Formula	Symmetry	Case	Theory	E_vac − EF [eV]
hexagonal Al3Hf5N	P6_3/mcm, hexagonal	(0001) surface, Hf3Al3 termination above Hf2N	r2SCAN	4.51
tetragonal Al2Pt2Ca	I4/mmm, tetragonal	(001) surface, half a layer of Ca termination above Pt	r2SCAN	2.66
LaNiZn	P-62m	(0001) surface, ending in La3Ni over Ni2Zn3	r2SCAN	2.78
B2 CdYb	-	(111) surface, Cd termination above Yb	r2SCAN	3.39